Calculated properties

β-B3Si, oxygen replacing boron (O_{B}) (site 2 of 4), 1 out of 48 by r2SCAN -> ΔE_sub 1.42 eV